Computed values

a-Al₀.₆Si₀.₄OxNy (N/(N+O) = 0.31) by r2SCAN+rVV10 (remark: a learned potential made the glass; this method failed its lab check; its conductivities tend to be low) → Allen-Feldman thermal conductivity (100 K) 0.508 W/(m K), Allen-Feldman thermal conductivity (150 K) 0.801 W/(m K), Allen-Feldman thermal conductivity (200 K) 1.03 W/(m K), Allen-Feldman thermal conductivity (250 K) 1.19 W/(m K), Allen-Feldman thermal conductivity (400 K) 1.48 W/(m K), Allen-Feldman thermal conductivity (500 K) 1.57 W/(m K)
a-S₅₇Ag₂₀Ge₁₂Si₁₁ by r2SCAN+rVV10 (remark: a learned potential made the glass; this method failed its lab check; its conductivities tend to be low) → Allen-Feldman thermal conductivity (100 K) 0.182 W/(m K), Allen-Feldman thermal conductivity (150 K) 0.204 W/(m K), Allen-Feldman thermal conductivity (200 K) 0.215 W/(m K), Allen-Feldman thermal conductivity (250 K) 0.221 W/(m K), Allen-Feldman thermal conductivity (400 K) 0.229 W/(m K), Allen-Feldman thermal conductivity (500 K) 0.231 W/(m K)
a-Te₆₂Ga₂₆Ge₁₂ by r2SCAN+rVV10 (remark: a learned potential made the glass; this method failed its lab check; its conductivities tend to be low) → Allen-Feldman thermal conductivity (600 K) 0.144 W/(m K)
amorphous Ge41Se59 by r2SCAN+rVV10 (remark: a learned potential made the glass; this method failed its lab check; its conductivities tend to be low) → Allen-Feldman thermal conductivity (100 K) 0.153 W/(m K), Allen-Feldman thermal conductivity (150 K) 0.165 W/(m K), Allen-Feldman thermal conductivity (200 K) 0.170 W/(m K), Allen-Feldman thermal conductivity (250 K) 0.172 W/(m K), Allen-Feldman thermal conductivity (400 K) 0.175 W/(m K), Allen-Feldman thermal conductivity (500 K) 0.176 W/(m K)
amorphous Zn52In33Si15 oxide by r2SCAN+rVV10 (remark: a learned potential made the glass; this method failed its lab check; its conductivities tend to be low) → Allen-Feldman thermal conductivity (100 K) 0.426 W/(m K), Allen-Feldman thermal conductivity (150 K) 0.544 W/(m K), Allen-Feldman thermal conductivity (200 K) 0.620 W/(m K), Allen-Feldman thermal conductivity (250 K) 0.672 W/(m K), Allen-Feldman thermal conductivity (400 K) 0.750 W/(m K), Allen-Feldman thermal conductivity (500 K) 0.774 W/(m K)
a-Se₈₃Sb₁₀Ge₇ by r2SCAN+rVV10 (remark: a learned potential made the glass; this method failed its lab check; its conductivities tend to be low) → Allen-Feldman thermal conductivity (100 K) 0.127 W/(m K), Allen-Feldman thermal conductivity (150 K) 0.133 W/(m K), Allen-Feldman thermal conductivity (200 K) 0.135 W/(m K), Allen-Feldman thermal conductivity (250 K) 0.136 W/(m K), Allen-Feldman thermal conductivity (400 K) 0.137 W/(m K), Allen-Feldman thermal conductivity (500 K) 0.138 W/(m K)
a-Ta₂O₅-Al₂O₃-TiO₂ (25 mol% Al₂O₃ and 14.8 mol% TiO₂, balance Ta₂O₅) by r2SCAN+rVV10 (remark: a learned potential made the glass; this method failed its lab check; its conductivities tend to be low) → Allen-Feldman thermal conductivity (600 K) 0.876 W/(m K)
a-Ta₂O₅-ZrO₂-GeO₂ (25 mol% Ta₂O₅ and 25 mol% GeO₂, balance ZrO₂) by r2SCAN+rVV10 (remark: a learned potential made the glass; this method failed its lab check; its conductivities tend to be low) → Allen-Feldman thermal conductivity (600 K) 0.929 W/(m K)
a-ZnO-SnO₂-In₂O₃-Ga₂O₃ (35.4 mol% SnO₂, 15.2 mol% In₂O₃ and 11.4 mol% Ga₂O₃, balance ZnO) by r2SCAN+rVV10 (remark: a learned potential made the glass; this method failed its lab check; its conductivities tend to be low) → Allen-Feldman thermal conductivity (100 K) 0.460 W/(m K), Allen-Feldman thermal conductivity (150 K) 0.606 W/(m K), Allen-Feldman thermal conductivity (200 K) 0.706 W/(m K), Allen-Feldman thermal conductivity (250 K) 0.776 W/(m K), Allen-Feldman thermal conductivity (400 K) 0.882 W/(m K), Allen-Feldman thermal conductivity (500 K) 0.914 W/(m K)
amorphous As15S85 by r2SCAN+rVV10 (remark: a learned potential made the glass; this method failed its lab check; its conductivities tend to be low) → Allen-Feldman thermal conductivity (100 K) 0.136 W/(m K), Allen-Feldman thermal conductivity (150 K) 0.144 W/(m K), Allen-Feldman thermal conductivity (200 K) 0.148 W/(m K), Allen-Feldman thermal conductivity (250 K) 0.150 W/(m K), Allen-Feldman thermal conductivity (400 K) 0.152 W/(m K), Allen-Feldman thermal conductivity (500 K) 0.153 W/(m K)
a-Se₆₉Te₂₁Sb₁₀ by r2SCAN+rVV10 (remark: a learned potential made the glass; this method failed its lab check; its conductivities tend to be low) → Allen-Feldman thermal conductivity (100 K) 0.131 W/(m K), Allen-Feldman thermal conductivity (150 K) 0.137 W/(m K), Allen-Feldman thermal conductivity (200 K) 0.139 W/(m K), Allen-Feldman thermal conductivity (250 K) 0.140 W/(m K), Allen-Feldman thermal conductivity (400 K) 0.141 W/(m K), Allen-Feldman thermal conductivity (500 K) 0.141 W/(m K)
amorphous Li₂O/B₂O₃-doped SiO₂ (15.5 mol% Li₂O and 8.7 mol% B₂O₃) by r2SCAN+rVV10 (remark: a learned potential made the glass; this method failed its lab check; its conductivities tend to be low) → Allen-Feldman thermal conductivity (600 K) 1.11 W/(m K)
a-Te₈₆Ag₁₄ by r2SCAN+rVV10 (remark: a learned potential made the glass; this method failed its lab check; its conductivities tend to be low) → Allen-Feldman thermal conductivity (600 K) 0.172 W/(m K)
a-Te₆₆Si₂₃Ge₁₁ by r2SCAN+rVV10 (remark: a learned potential made the glass; this method failed its lab check; its conductivities tend to be low) → Allen-Feldman thermal conductivity (600 K) 0.117 W/(m K)
a-SiOxNy (N/(N+O) = 0.11) by r2SCAN+rVV10 (remark: a learned potential made the glass; the cells have voids; this method failed its lab check; its conductivities tend to be low) → Allen-Feldman thermal conductivity (100 K) 0.449 W/(m K), Allen-Feldman thermal conductivity (150 K) 0.645 W/(m K), Allen-Feldman thermal conductivity (200 K) 0.785 W/(m K), Allen-Feldman thermal conductivity (250 K) 0.887 W/(m K), Allen-Feldman thermal conductivity (400 K) 1.07 W/(m K), Allen-Feldman thermal conductivity (500 K) 1.14 W/(m K)
a-ZnO-Ga₂O₃-In₂O₃-ZrO₂ (25.5 mol% ZrO₂, 19.5 mol% Ga₂O₃ and 14.8 mol% In₂O₃, balance ZnO) by r2SCAN+rVV10 (remark: a learned potential made the glass; this method failed its lab check; its conductivities tend to be low) → Allen-Feldman thermal conductivity (600 K) 0.949 W/(m K)
a-Te₅₀Ge₃₃As₁₇ by r2SCAN+rVV10 (remark: a learned potential made the glass; this method failed its lab check; its conductivities tend to be low) → Allen-Feldman thermal conductivity (100 K) 0.134 W/(m K), Allen-Feldman thermal conductivity (150 K) 0.140 W/(m K), Allen-Feldman thermal conductivity (200 K) 0.143 W/(m K), Allen-Feldman thermal conductivity (250 K) 0.144 W/(m K), Allen-Feldman thermal conductivity (400 K) 0.145 W/(m K), Allen-Feldman thermal conductivity (500 K) 0.145 W/(m K)
a-Se₄₄As₃₁Ge₂₅ by r2SCAN+rVV10 (remark: a learned potential made the glass; this method failed its lab check; its conductivities tend to be low) → Allen-Feldman thermal conductivity (600 K) 0.162 W/(m K)
amorphous Zr50Bi37Ti13 oxide by r2SCAN+rVV10 (remark: a learned potential made the glass; this method failed its lab check; its conductivities tend to be low) → Allen-Feldman thermal conductivity (100 K) 0.362 W/(m K), Allen-Feldman thermal conductivity (150 K) 0.506 W/(m K), Allen-Feldman thermal conductivity (200 K) 0.611 W/(m K), Allen-Feldman thermal conductivity (250 K) 0.685 W/(m K), Allen-Feldman thermal conductivity (400 K) 0.799 W/(m K), Allen-Feldman thermal conductivity (500 K) 0.834 W/(m K)
a-Te₅₅Sb₃₂As₁₃ by r2SCAN+rVV10 (remark: a learned potential made the glass; this method failed its lab check; its conductivities tend to be low) → Allen-Feldman thermal conductivity (100 K) 0.151 W/(m K), Allen-Feldman thermal conductivity (150 K) 0.157 W/(m K), Allen-Feldman thermal conductivity (200 K) 0.160 W/(m K), Allen-Feldman thermal conductivity (250 K) 0.161 W/(m K), Allen-Feldman thermal conductivity (400 K) 0.162 W/(m K), Allen-Feldman thermal conductivity (500 K) 0.162 W/(m K)
a-Se₄₅Si₃₁As₂₄ by r2SCAN+rVV10 (remark: a learned potential made the glass; this method failed its lab check; its conductivities tend to be low) → Allen-Feldman thermal conductivity (100 K) 0.141 W/(m K), Allen-Feldman thermal conductivity (150 K) 0.154 W/(m K), Allen-Feldman thermal conductivity (200 K) 0.162 W/(m K), Allen-Feldman thermal conductivity (250 K) 0.167 W/(m K), Allen-Feldman thermal conductivity (400 K) 0.173 W/(m K), Allen-Feldman thermal conductivity (500 K) 0.174 W/(m K)
amorphous ZnO/GeO₂-doped SnO₂ (13 mol% ZnO and 11 mol% GeO₂) by r2SCAN+rVV10 (remark: a learned potential made the glass; this method failed its lab check; its conductivities tend to be low) → Allen-Feldman thermal conductivity (100 K) 0.430 W/(m K), Allen-Feldman thermal conductivity (150 K) 0.575 W/(m K), Allen-Feldman thermal conductivity (200 K) 0.675 W/(m K), Allen-Feldman thermal conductivity (250 K) 0.746 W/(m K), Allen-Feldman thermal conductivity (400 K) 0.857 W/(m K), Allen-Feldman thermal conductivity (500 K) 0.891 W/(m K)
a-S₃₃Se₃₁Ge₁₉As₁₇ by r2SCAN+rVV10 (remark: a learned potential made the glass; this method failed its lab check; its conductivities tend to be low) → Allen-Feldman thermal conductivity (100 K) 0.132 W/(m K), Allen-Feldman thermal conductivity (150 K) 0.142 W/(m K), Allen-Feldman thermal conductivity (200 K) 0.147 W/(m K), Allen-Feldman thermal conductivity (250 K) 0.150 W/(m K), Allen-Feldman thermal conductivity (400 K) 0.154 W/(m K), Allen-Feldman thermal conductivity (500 K) 0.155 W/(m K)
a-B₆₁C₂₁N₁₈ (mass density 2.033 g cm⁻³) by r2SCAN+rVV10 (remark: a learned potential made the glass; this method failed its lab check; its conductivities tend to be low) → Allen-Feldman thermal conductivity (600 K) 2.03 W/(m K)